Computed values

- Sn on Ga's site with added H near the interface of amorphous HfO2 on amorphous InGa3Zn2O8, 6.3 Å into the amorphous InGa3Zn2O8 from interface 1: HISS (remark: one site in one model; not checked against measurements) reaction energy of passivation with H2 as the atomic reservoir, E_F at midgap of amorphous InGa3Zn2O8 (negative if exothermic) -1.89 eV
- C dangling bond (backed by three Si) with added H near the interface of nitrided SiO2 on the polar faces of 4H-SiC, 1.0 Å into the 4H-SiC from interface 2, the C face, (000-1), of 4H-SiC against nitrided SiO2: HISS (remark: one site in one model; a lower structure may be missing; the same calculation in HSE06 missed its lab check) ΔE_rxn of passivation by atom exchange with molecular H2 (< 0 if exothermic, mid-gap Fermi level in 4H-SiC) -2.08 eV
- near-interface O vacancy with incorporated H in the HfO2/Si(001) stack, 0.3 Å into the amorphous HfO2 from interface 1, the upper (001) face of Si against HfO2: HISS (remark: one site in one model; the defect moves or rebonds away from this site; a nearby site is lower; the passivant doesn't stay bonded at the defect; includes a wider rearrangement of the stack; not checked against measurements) reaction energy ΔE for passivation with a reservoir of H2 molecules (Fermi level in the middle of the silicon band gap, negative when exothermic) -1.12 eV
- substitutional aluminum (Al_Zn) with additional hydrogen near the a-Al2O3/a-InGaZn4O7 heterointerface, 2.3 Å into the a-InGaZn4O7 from interface 1: HISS (remark: one site in one model; not checked against measurements) reaction energy of passivation with H2 as the atomic reservoir, E_F at midgap of amorphous InGaZn4O7 (negative if exothermic) -1.50 eV
- dangling bond on twofold Al-coordinated O with H added near the interface between amorphous Al2O3 and a MoS2 monolayer, 0.9 Å into the a-Al2O3 from interface 2: HISS (remark: one site in one model; a lower structure may be missing; not checked against measurements) passivation reaction energy (negative if exothermic) exchanging atoms with H2 molecules (Fermi level at mid-gap of monolayer MoS2) -1.58 eV
- threefold-coordinated Si defect (bonded to three Si) to which H is added, near the interface of Al2O3 on (001)-oriented Si, depth 0.6 Å in the Si, lower (001) face against Al2O3, interface 2: DFT-HSE06 (remark: one site in one model; a lower structure may be missing; this method missed its lab check) reaction energy ΔE for passivation with a reservoir of H2 molecules (Fermi level in the middle of the silicon band gap, negative when exothermic) -1.21 eV
- substitutional tungsten (W_Ga) with additional hydrogen near the a-SiO2/a-InGaZnO4 heterointerface, 6.1 Å into the a-InGaZnO4 from interface 1: DFT-HSE06 (remark: one site in one model; includes a wider rearrangement of the stack; an unsure charge correction; the passivant doesn't stay bonded at the defect; not checked against measurements) reaction energy of passivation with H2 as the atomic reservoir, E_F at midgap of amorphous InGaZnO4 (negative if exothermic) -1.57 eV
- Si dangling bond (backed by three N) with added H near the interface of SiO2 on Si3N4, 6.8 Å into the a-Si3N4 from interface 1: DFT-HSE06 (remark: one site in one model; a lower structure may be missing; not checked against measurements) reaction energy of passivation with H2 as the atomic reservoir, E_F at midgap of amorphous Si3N4 (negative if exothermic) -0.08 eV
- Sn on Ga's site with added H near the interface of amorphous HfO2 on amorphous InGaZnO4, 6.2 Å into the amorphous InGaZnO4 from interface 1: DFT-r2SCAN (remark: one site in one model; not checked against measurements) reaction energy of passivation with H2 as the atomic reservoir, E_F at midgap of amorphous InGaZnO4 (negative if exothermic) -1.26 eV
- Si dangling bond (backed by two N and one O) with added H near the interface of Si4O5N2 on Si(001), 4.1 Å into the a-Si4O5N2 from interface 1: DFT-HSE06 (remark: one site in one model; a lower structure may be missing; not checked against measurements) reaction energy ΔE for passivation with a reservoir of H2 molecules (Fermi level in the middle of the silicon band gap, negative when exothermic) -0.70 eV
- O dangling bond (backed by one Si) with added H near the interface of SiO2 on Si(110), 5.8 Å into the a-SiO2 from interface 1: DFT-HSE06 (remark: one site in one model; a lower structure may be missing; this method missed its lab check) reaction energy ΔE for passivation with a reservoir of H2 molecules (Fermi level in the middle of the silicon band gap, negative when exothermic) -2.23 eV
- an O dangling bond (backed by three Hf) with added H near the interface of amorphous HfO2 on monolayer MoS2, 2.0 Å into the amorphous HfO2 from interface 1: r2SCAN+rVV10 (remark: one site in one model; a lower structure may be missing; not checked against measurements) passivation reaction energy (negative if exothermic) exchanging atoms with H2 molecules (Fermi level at mid-gap of monolayer MoS2) -1.39 eV
- missing O atom with 2 H atoms added, near the boundary of amorphous HfO2 on amorphous InGaZn4O7, 0.9 Å into the a-InGaZn4O7 from interface 2: DFT-r2SCAN (remark: one site in one model; includes a wider rearrangement of the stack; not checked against measurements) reaction energy of passivation with H2 as the atomic reservoir, E_F at midgap of amorphous InGaZn4O7 (negative if exothermic) -3.23 eV
- substitutional aluminum (Al_Ga) with additional hydrogen near the a-Al2O3/a-InGaZnO4 heterointerface, 0.4 Å into the a-InGaZnO4 from interface 1: DFT-r2SCAN (remark: one site in one model; not checked against measurements) reaction energy of passivation with H2 as the atomic reservoir, E_F at midgap of amorphous InGaZnO4 (negative if exothermic) -2.05 eV
- O vacancy with added H near the interface of SiO2 on the polar faces of GaN, interface 1, GaN (0001) (Ga face)/amorphous SiO2, d = 0.7 Å into the SiO2: HISS (remark: one site in one model; not checked against measurements) final-minus-initial energy of the passivation reaction, exchanging atoms with molecular H2, at E_F = E_v + E_g/2 of GaN -1.08 eV
- dangling bond on twofold Al-coordinated O with H added near the interface between amorphous Al2O3 and a WSe2 monolayer, 1.5 Å into the a-Al2O3 from interface 1: r2SCAN+rVV10 (remark: one site in one model; a lower structure may be missing; not checked against measurements) passivation reaction energy (negative if exothermic) exchanging atoms with H2 molecules (Fermi level at mid-gap of monolayer WSe2) -0.40 eV
- Si dangling bond (backed by three O) with added H near the interface of nitrided SiO2 on Si0.75Ge0.25(110) strained to Si, 6.1 Å into the a-SiO2 from interface 1: HISS (remark: one site in one model; a lower structure may be missing; the same calculation in HSE06 missed its lab check) final-minus-initial energy of the passivation reaction, exchanging atoms with molecular H2, at E_F = E_v + E_g/2 of Si0.75Ge0.25 -2.02 eV
- N dangling bond (back-bonded to two Si atoms) with added H near the Si3N4/Si(001) interface, 4.2 Å into the a-Si3N4 from interface 2: DFT-HSE06 (remark: one site in one model; a lower structure may be missing; not checked against measurements) reaction energy ΔE for passivation with a reservoir of H2 molecules (Fermi level in the middle of the silicon band gap, negative when exothermic) -1.65 eV
- amorphous Al2O3/bixbyite In2O3(001) heterostructure containing a near-interface Al_In center with extra H, 3.7 Å from interface 1, on the bixbyite In2O3 side: DFT-HSE06 (remark: one site in one model; not checked against measurements) ΔE_rxn of passivation at E_F = (E_c + E_v)/2 of bixbyite In2O3 (reference: H2 molecules, negative = exothermic) -1.64 eV
- Ti on In's site with added H near the interface of amorphous HfO2 on amorphous In2O3, 3.0 Å into the amorphous In2O3 from interface 1: DFT-HSE06 (remark: one site in one model; not checked against measurements) reaction energy of passivation with H2 as the atomic reservoir, E_F at midgap of amorphous In2O3 (negative if exothermic) -2.16 eV
- an N dangling bond (backed by two Ga and one Al) with added H near the interface of SiO2 on the polar faces of Al0.25Ga0.75N, 1.1 Å into the Al0.25Ga0.75N from interface 2, the N face, (000-1), of Al0.25Ga0.75N against SiO2: DFT-r2SCAN (remark: one site in one model; a lower structure may be missing; not checked against measurements) final-minus-initial energy of the passivation reaction, exchanging atoms with molecular H2, at E_F = E_v + E_g/2 of Al0.25Ga0.75N -2.36 eV
- Si dangling bond (backed by three Si) with added H near the interface of HfO2/SiO2 on Si(001) (model 2), in the silicon, 0.8 Å away from interface 1 with SiO2, top (001) face: DFT-r2SCAN (remark: one site in one model; a lower structure may be missing; the same calculation in HSE06 missed its lab check) reaction energy ΔE for passivation with a reservoir of H2 molecules (Fermi level in the middle of the silicon band gap, negative when exothermic) -1.13 eV
- N dangling bond (back-bonded to two Si atoms) with added H near the Si2N2O/Si(001) interface, 0.4 Å into the a-Si2N2O from interface 1: DFT-HSE06 (remark: one site in one model; a lower structure may be missing; not checked against measurements) reaction energy ΔE for passivation with a reservoir of H2 molecules (Fermi level in the middle of the silicon band gap, negative when exothermic) -0.74 eV
- V_O + H near the interface of a-HfO2 on a-In3GaZn2O8, 0.8 Å into the a-HfO2 from interface 1: DFT-r2SCAN (remark: one site in one model; the defect moves or rebonds away from this site; a lower structure may be missing; the passivant doesn't stay bonded at the defect; not checked against measurements) reaction energy of passivation with H2 as the atomic reservoir, E_F at midgap of amorphous In3GaZn2O8 (negative if exothermic) -0.69 eV